a single Co adatom on Cu(100) with a quarter monolayer of I; RPBE (remark: not checked against measurements; the added element's arrangement is assumed); lowest-barrier direction's hop activation energy: 0.543 eV
isolated Ta adatom on H-covered Ru(0001) (1 ML H, fcc sites); rev-vdW-DF2 (remark: the same calculation in r2SCAN+rVV10 missed its lab check on barriers; the adatom is metastable, as it's lower once it enters or rearranges the surface; it may sink or react before it hops); lowest-barrier direction's hop activation energy: 0.748 eV